{"compound": "PdPtMnTe₆", "space_group": "P312, #149", "method": "PBEsol+SOC", "density of states within about 0.2 eV of the Fermi level [states/eV per atom]": 0.568, "largest spin moment on one atom [μB]": 2.761, "largest orbital moment on one atom, in size [μB]": 0.085}
{"compound": "Ce₂Ru₂Al₂C", "space_group": "C2/m, #12", "method": "PBEsol", "density of states within about 0.2 eV of the Fermi level [states/eV per atom]": 1.779, "spin polarisation near the Fermi level [%]": 47.12, "largest spin moment on one atom [μB]": 0.373}
{"compound": "Co₄Ni", "space_group": "Immm, #71", "system": "-2% (100) biaxial strain", "method": "PBEsol", "density of states within about 0.2 eV of the Fermi level [states/eV per atom]": 1.067, "spin polarisation near the Fermi level [%]": -71.52, "largest spin moment on one atom [μB]": 1.597, "mean in-plane stress, positive in tension [GPa]": -10.16}
{"compound": "NiAgCu₂", "space_group": "P2/m, #10", "system": "-1% (100) biaxial strain", "method": "SOGGA", "density of states within about 0.2 eV of the Fermi level [states/eV per atom]": 0.519, "mean Fermi velocity [10⁵ m/s]": 5.022, "energy relative to the unstrained cell [meV/atom]": 2.645, "mean in-plane stress, positive in tension [GPa]": -3.327}
{"compound": "BaPtGe2", "space_group": "R-3m", "method": "HSE06", "density of states within about 0.2 eV of the Fermi level [states/eV per atom]": 0.279, "mean Fermi velocity [10⁵ m/s]": 8.001}
{"compound": "Zr2MnZn", "space_group": "P4/mmm", "method": "N12-SX", "density of states within about 0.2 eV of the Fermi level [states/eV per atom]": 0.561, "mean Fermi velocity [10⁵ m/s]": 4.821}
{"compound": "Cu₂Se", "space_group": "P3̄m1, #164", "method": "LDA (VWN)", "density of states within about 0.2 eV of the Fermi level [states/eV per atom]": 0.471}
{"compound": "RuTi₂NbN₄", "space_group": "R3m, #160", "method": "TPSS", "density of states within about 0.2 eV of the Fermi level [states/eV per atom]": 0.333}
{"compound": "TiTaCu₅Pt", "space_group": "Pmm2, #25", "system": "-3.6% (001) biaxial strain", "method": "revTPSS", "density of states within about 0.2 eV of the Fermi level [states/eV per atom]": 0.665}
{"compound": "InSnS", "space_group": "R3̄m, #166", "method": "r2SCAN+D3(BJ)", "density of states within about 0.2 eV of the Fermi level [states/eV per atom]": 0.101}
{"compound": "Ba₃SrMg₄", "space_group": "P4/mmm, #123", "method": "HSE06", "density of states within about 0.2 eV of the Fermi level [states/eV per atom]": 0.661}
{"compound": "Np", "space_group": "Im3̄m, #229", "method": "LAK", "density of states within about 0.2 eV of the Fermi level [states/eV per atom]": 3.363, "mean Fermi velocity [10⁵ m/s]": 2.907}
{"compound": "SrLi₂Ni", "space_group": "Cmcm, #63", "system": "using the SrLi₂Pd cell parameters", "method": "SOGGA", "density of states within about 0.2 eV of the Fermi level [states/eV per atom]": 0.440}
{"compound": "CoPt₂Cu₂", "space_group": "P3̄m1, #164", "system": "+1.2% axial strain in the [0001] direction", "method": "OFR2", "density of states within about 0.2 eV of the Fermi level [states/eV per atom]": 0.757, "spin polarisation near the Fermi level [%]": -52.43, "largest spin moment on one atom [μB]": 1.913}
{"compound": "CaZnSi", "space_group": "P-6m2", "method": "PBEsol+SOC", "density of states within about 0.2 eV of the Fermi level [states/eV per atom]": 0.428}
{"compound": "WO₂", "space_group": "I4₁/amd, #141", "method": "r2SCAN", "density of states within about 0.2 eV of the Fermi level [states/eV per atom]": 0.276, "energy relative to the rutile structure [meV/atom]": 137.1}
{"compound": "WRu₂Zn", "space_group": "P4/mmm, #123", "system": "using the WCo₂Zn cell parameters", "method": "LDA", "density of states within about 0.2 eV of the Fermi level [states/eV per atom]": 0.853, "mean Fermi velocity [10⁵ m/s]": 5.365}
{"compound": "β-USi₂", "system": "+1% (101̄0) biaxial strain", "method": "WC", "density of states within about 0.2 eV of the Fermi level [states/eV per atom]": 1.815, "mean Fermi velocity [10⁵ m/s]": 1.732, "spin polarisation near the Fermi level [%]": 43.65, "largest spin moment on one atom [μB]": 1.282}
{"compound": "Mn2Fe3Co2Pt", "space_group": "C2/m", "system": "+3.6% uniaxial strain along [001]", "method": "LDA", "density of states within about 0.2 eV of the Fermi level [states/eV per atom]": 0.768, "spin polarisation near the Fermi level [%]": 16.21, "largest spin moment on one atom [μB]": 2.945}
{"compound": "Sr₂CoGe", "space_group": "R3m, #160", "system": "using the Sr₂IrGe cell parameters", "method": "r2SCAN", "density of states within about 0.2 eV of the Fermi level [states/eV per atom]": 1.018, "Poisson's ratio (Hill average)": 0.265}
{"compound": "Al3P2Sb", "space_group": "Immm", "system": "on the lattice of Al3As2Sb", "method": "LDA", "density of states within about 0.2 eV of the Fermi level [states/eV per atom]": 0.309}
{"compound": "CaVCrB₆", "space_group": "Imm2, #44", "system": "-0.8% (001) biaxial strain", "method": "PBEsol", "density of states within about 0.2 eV of the Fermi level [states/eV per atom]": 0.367, "energy relative to the unstrained cell [meV/atom]": 1.633, "mean in-plane stress, positive in tension [GPa]": -3.587}
{"compound": "Mn₂CuNiSe₄", "space_group": "P4̄2m, #111", "method": "mBEEF", "remark": "doubtful", "density of states within about 0.2 eV of the Fermi level [states/eV per atom]": 0.425, "spin polarisation near the Fermi level [%]": 100, "largest spin moment on one atom [μB]": 3.958}
{"compound": "Hf₆PdGa₂", "space_group": "P6̄2m, #189", "method": "PBEsol", "density of states within about 0.2 eV of the Fermi level [states/eV per atom]": 0.905}